Computed values

Within PBEsol ΔSCF on r2SCAN+rVV10 geometries, a C atom (in C5H7CuO2; bonded to O and 2 C; one of 2 alike) of the adsorbed product of the step Cu(acac)2 → Cu(acac)* + acac* on clean Rh(111) surface (adsorbed at a surface density of 1.01 × 10¹⁴ per cm²) (remark: its lab check passed, but had no case like this; the product may have lower forms) is found to have a BE(C 1s) relative to the Fermi edge with single-line experimental calibration of 285.93 eV.

A C atom (in C6O5W; bonded to W, and to 2 Si and 2 Ti of the surface) of reacted W(CO)6 (split into C6O5W (on Si and Ti) and O (on Si and Ti)) on pristine C54 TiSi2(001) (adsorbed at a surface density of 0.64 × 10¹⁴ per cm²) was studied in r2SCAN ΔSCF on r2SCAN+rVV10 geometries (remark: its lab check passed, but had no case like this; the thin slab distorts; the surface is metastable, as it has a lower form; other products may be lower), where its BE(C 1s) relative to the Fermi edge with single-line experimental calibration equals 282.72 eV.